Simulation summary

When the (101̄0) face of hexagonal TaNbGaC (P6₃mc) (terminated by Ga (out of TaNbGa), with TaNb (out of TaNbGa) and 2 C beneath) is calculated with DFT-r2SCAN, the electron work function is 4.04 eV.
When the (110) face of tetragonal Mn₂FeB₂ (P4/mbm) (terminated by a half layer of B, with Mn₂B₂ beneath) is calculated with DFT-r2SCAN, the electron work function is 5.14 eV.